Calculated properties

beta-Ga2O3 in C2/m, Ge on Ga's site next to Ti on Ga's site, charge +1, spin 1/2, on the Ga site with 4 O at a mean 1.84 Å and the Ga site with 6 O at a mean 2.00 Å, about C1 symmetry, nucleus: Ge with 4 O at 1.75 to 1.77 Å, part of the defect, 3.34 Å from the atom with the most spin by HSE06 hybrid DFT (remark: rough, as it's sensitive to the k-mesh; the isotropic part lacks core polarization) -> germanium-73 hyperfine tensor eigenvalue closest to zero -9.34 MHz, germanium-73 hyperfine tensor eigenvalue with the middle absolute value -9.42 MHz, ⁷³Ge principal hyperfine coupling constant (largest in magnitude) -10.2 MHz